Task: estimate the r²SCAN result for selenium-doped GaSb (F-43m) with a dopant concentration of 5.5×10²⁰ atoms/cm³ (3.12% of the antimony replaced) (non-SOC calculation, ordered array of charge-neutral dopants, undoped r2SCAN+rVV10 cell parameters) (remark: not checked against measurements).
Answer: dopant scattering potential for electrons (rms matrix element times cell volume, between states 0.89 Å⁻¹ apart and 0.14 eV from the band edge) 170 eV Å³

Q: What does LAK on r²SCAN geometries give for hafnium-doped c-SrTiO₃ (Pm-3m) (Hf on 12.5% of Ti sites, 2.1×10²¹ Hf atoms per cm³) (non-SOC calculation, ordered array of neutral impurities, host at its undoped r2SCAN lattice constants) (remark: not checked against measurements; forms that distort the whole host were lower)?
A: The dopant scattering potential for electrons (rms matrix element times cell volume, between states 0.80 Å⁻¹ apart and 0.09 eV from the band edge) is 86 eV Å³.